Computed values

- Li6SbAs [P4/nmm], 2 + 2 superlattice: LDA calculated band gap E_g 0.88 eV
- Ga2TeSe [R3m]: rev-vdW-DF2 (remark: doubtful: the gap is so narrow that the bands may be inverted) effective mass of electrons 0.09 m₀